DFT results

[AM05] Ba3S2Te (P-3m1, #164): elastic constant C13 = 27.59 GPa, elastic constant C33 = 59.16 GPa, elastic constant C44 = 29.28 GPa, ν (Hill average) = 0.259, v_L (polycrystal) = 3.772 km s⁻¹, polycrystalline shear wave velocity = 2.152 km s⁻¹
[HSE06] Zn2NiSi (I4/mmm, #139): elastic constant C13 = 80.87 GPa, elastic constant C33 = 217.1 GPa, elastic constant C44 = 33.80 GPa, ν (Hill average) = 0.370, v_L (polycrystal) = 4.976 km s⁻¹, polycrystalline shear wave velocity = 2.262 km s⁻¹